First-principles data

ordered Cs$_{0.5}$Rb$_{1.5}$Cd$_2$OTe$_2$ in P1 by HSE12s -> calculated smallest direct gap 2.367 eV
Cd1 Ge1 Na2 S4 in I$\bar{4}$2m by PET-MAD-S 1.6 (machine-learned potential) (remark: without LO-TO splitting) -> maximum zone-center phonon frequency (no LO-TO splitting) 379 cm⁻¹
C$_4$H$_6$O$_2$ in P2$_1$/c by r²SCAN+D4 (remark: doubtful: the cell isn't fully relaxed) -> m$_e$* 7.35 m0
Pd1 Rh1 Ta1 Zn1 in I$\bar{4}$m2 by OFR2 (remark: doubtful: it includes the strain energy of another functional's geometry) -> formation energy from the elements -0.48 eV atom⁻¹